DFT results

## Sr4MgAg (space group P4/mmm, tetragonal)
AM05 results
volume: 38.9 Å³/atom